DFT results

crystal & case & theory & result \\
\hline
wurtzite GaN & defect pair of a Ca atom occupying a Ga lattice site and a Ca atom occupying a Ga lattice site (Ca$_{\mathrm{Ga}}$–Ca$_{\mathrm{Ga}}$), q = -1, S = 1/2, approximate Cs symmetry & PBEsol on HSE06 geometries & total calcium spin population 0.04 electrons; total gallium spin population 0.00 electrons; total nitrogen spin population 0.95 electrons \\
baddeleyite-type HfO$_{2}$ & defect pair of a Ca atom occupying a Hf lattice site and a N atom occupying an O lattice site (Ca$_{\mathrm{Hf}}$–N$_{\mathrm{O}}$), charge state +1, S = 1, O site with 3 Hf neighbors at 2.08 Å on average, approximate C1 symmetry & DD-PBE0 on HSE06 geometries & total calcium spin population 0.02 electrons; total hafnium spin population 0.04 electrons; total nitrogen spin population 1.32 electrons; total oxygen spin population 0.62 electrons \\